Calculated properties

r²SCAN+rVV10 predicts that the reaction C12H28NSi* → CH2* + C11H26NSi* at a full inhibitor layer of (dimethylamino)dimethyl(octyl)silane (bound by SiMe2(nOct)(NMe2) → SiC12H28N* + ½ H2; 1.9 per nm²) on bare Ru(0001) surface (1.57 nm² periodic slab model) (remark: some of the layer's molecules broke further as it was packed; the reference surface relaxed to a lower form) has a Si–C separation at the saddle point for the bond that breaks of 2.10 Å, a lower bound on the imaginary frequency of the transition state of 124 cm⁻¹ and a ZPE correction to the barrier of -0.04 eV.

r²SCAN+rVV10 gives the reaction C7H15F3NSi* → CH2* + C6H13F3NSi* at a full inhibitor layer of (dimethylamino)dimethyl(3,3,3-trifluoropropyl)silane (bound by SiMe2(C2H4CF3)(NMe2) → SiC7H15NF3* + ½ H2; 2.0 per nm²) on bare Mo(110) (1.54 nm² cell) (remark: the reference surface relaxed to a lower form) a Si–C separation at the saddle point for the bond that breaks of 2.09 Å, a lower bound on the imaginary frequency of the transition state of 146 cm⁻¹ and a ZPE correction to the barrier of -0.04 eV.

r²SCAN+rVV10 predicts that the reaction C7H18NSi* → CH2* + C6H16NSi* at a full inhibitor layer of (diethylamino)trimethylsilane (bound by SiMe3(NEt2) → SiC7H18N* + ½ H2; 2.0 per nm²) on bare W(110) (1.48 nm² cell) has a Si–C separation at the saddle point for the bond that breaks of 2.04 Å, a lower bound on the imaginary frequency of the transition state of 61 cm⁻¹ and a ZPE correction to the barrier of -0.02 eV.